Simulation summary

With MS-PBEl, we obtain for TaGe2 (space group P6222) (at 10 GPa) a density of states N(E) averaged over approximately EF ± 0.2 eV of 0.366 states/eV per atom.